Simulation summary

## low-density non-crystalline InGaZnO$_{4}$ (mass density 5.24 g/cm³), O atom (bonded to 1 In, 2 Ga and 1 Zn; 3.80 Å from the defect) at an O vacancy holding one H (charge -1; as H on metal; the missing O was bonded to 1 Ga and 2 Zn; nearest metals Zn at 1.3 Å, Zn at 1.6 Å, Ga at 1.7 Å, In at 3.1 Å and Zn at 3.5 Å)
LAK on r2SCAN geometries results
remark: such values missed their lab check; a learned potential made the glass; metals trap two of the electrons, and in HSE06 such forms are almost never as stable as charge +1
quadrupole coupling C_Q of ¹⁷O: -1.75 MHz